Calculated properties

a shorted capacitor of polar (Pca21) Hf0.5Zr0.5O2 (111) between Ru(0001) electrodes, 6 cation planes thick, ordered alloy, at -1% biaxial strain, hcp Ru strained to fit the film, abrupt single-domain model, polarization counted from cubic fluorite, at the interface that the polarization points away from / r2SCAN+rVV10 (remark: not checked against measurements) / interfacial O–Ru contact density (O in the film, Ru in the electrode) 11.3 per nm² / shortest contact distance between film O and electrode Ru atoms 1.99 Å / avg. contact length, film O to electrode Ru 2.20 Å / interfacial Zr–Ru contact density (Zr in the film, Ru in the electrode) 18.0 per nm² / shortest contact distance between film Zr and electrode Ru atoms 2.98 Å / avg. contact length, film Zr to electrode Ru 3.46 Å